Mg2Ag2BiSb (Imma) by r²SCAN+D3(BJ) → density of states within about 0.4 eV of the Fermi level 0.148 states/eV per atom
tetragonal CaCoGe<sub>2</sub>Pd (I-4m2), neutral Pd on the Co site (PdCo), 25 atoms/cell by DFT-PBEsol → density of states within about 0.4 eV of the Fermi level 0.608 states/eV per atom, spin polarisation near the Fermi level 0.54 %, net spin moment of the cell 2.835 μB, largest spin moment on one atom 0.617 μB
triclinic Mg<sub>5</sub>Pt<sub>3</sub> (P-1) by HISS → density of states within about 0.4 eV of the Fermi level 0.284 states/eV per atom
trigonal Al<sub>3</sub>AuSi<sub>2</sub>Y<sub>3</sub> (P31m), neutral Si vacancy (VSi), 27 atoms/cell by r²SCAN+SOC → density of states within about 0.4 eV of the Fermi level 0.418 states/eV per atom
tetragonal Co<sub>2</sub>Fe<sub>4</sub>MnNi (I4/mmm), neutral Ni vacancy (VNi), 32 atoms/cell by DFT-PBEsol → density of states within about 0.4 eV of the Fermi level 1.051 states/eV per atom, spin polarisation near the Fermi level -12.19 %, net spin moment of the cell 65.85 μB, largest spin moment on one atom 2.668 μB
cubic CoGaNiSc (F-43m), neutral Sc on the Co site (ScCo), 32 atoms/cell by DFT-HSE06 → density of states within about 0.4 eV of the Fermi level 0.281 states/eV per atom, spin polarisation near the Fermi level 44.86 %, net spin moment of the cell 8.891 μB, largest spin moment on one atom 1.606 μB
La2Cu3Ga (Fmmm), neutral La-on-Cu antisite (site 1 of 2), 36-atom cell by DFT-r2SCAN → density of states within about 0.4 eV of the Fermi level 0.756 states/eV per atom
orthorhombic Ca<sub>2</sub>IrO<sub>4</sub> (Cmmm), neutral Ir on the Ca site (IrCa), 28 atoms/cell by DFT-r2SCAN → density of states within about 0.4 eV of the Fermi level 0.350 states/eV per atom